{"formula": "SrAg2Sb2", "sg": "I4/mmm", "xc": "r²SCAN+rVV10", "lightness (L*)": 71, "redness (a*)": -1, "yellowness (b*)": -5, "chroma C*": 5}
{"formula": "orthorhombic CuZrSnS4 (copper zirconium tin sulfide)", "sg": "Imma", "xc": "DFT-r2SCAN", "lightness (L*)": 62, "redness (a*)": 1, "yellowness (b*)": 0.00, "chroma C*": 1}